Calculations on CaY2TeSe3 (space group Pm) with GGA-PBEsol yield a bulk elastic modulus of 42 GPa.
With GGA-PBEsol, we obtain for Nb3W5 (space group Im-3m) a bulk elastic modulus of 268 GPa.